DFT results

crystal, symmetry, case, method, remark, result
cubic Si, Fd-3m, "beryllium on the silicon site at the undissociated 60° dislocation, Burgers vector 1/2⟨110⟩, line along ⟨110⟩, glide plane (111), core structure: glide set, with a 5/7 ring and its core atoms paired along the line, one defect per 15.4 Å of line", HSE06 on r2SCAN geometries, the same calculation in r2SCAN missed its lab check, "defect–dislocation interaction energy at EF = Eg/2 above the VBM, attraction counted as positive, charge 0 at the core and -2 in bulk 0.98 eV; defect–dislocation binding energy for q = 0, positive for attraction 1.61 eV; defect–dislocation binding energy for q = -2, positive for attraction 0.48 eV"
GaP, F-43m, "As on Ga's site at the perfect screw dislocation, Burgers vector 1/2⟨110⟩, line along ⟨110⟩, core structure: glide set, reconstructed with a double period, one defect per 15.4 Å of line", r2SCAN, this method missed its lab check in Si, "defect–dislocation interaction energy, attraction counted as positive, Fermi energy 0.16 eV above the valence band edge 1.50 eV; defect–dislocation interaction energy, attraction counted as positive, Fermi energy 1.38 eV above the valence band edge 2.08 eV"
hexagonal AlN, P6_3mc, "Cr substituting for Al at a mixed (a+c) threading dislocation, 1/3⟨11-23⟩(1-100) slip system, dislocation line along [0001], lowest-energy core configuration found, 1 defect per 10.0 Å of dislocation length", HSE06 on r2SCAN geometries, the same calculation in r2SCAN missed its lab check in Si; may not be converged with the cell's size, "defect–dislocation binding energy for q = 0, positive for attraction 1.68 eV; defect–dislocation binding energy for q = +1, positive for attraction 0.97 eV; defect–dislocation binding energy for q = -1, positive for attraction 1.99 eV"
cubic AsB, F-43m, "P substituting for B at the B core of a 90° Shockley partial, Burgers vector 1/6⟨112⟩, line along ⟨110⟩, glide plane (111), core structure: glide set, with the double-period reconstruction, one defect per 13.5 Å of line", HSE06 on r2SCAN geometries, "the same calculation in r2SCAN missed its lab check in Si; includes the potential of a charged line, which depends on the cell", "defect–dislocation binding energy for q = +2, positive for attraction 2.44 eV"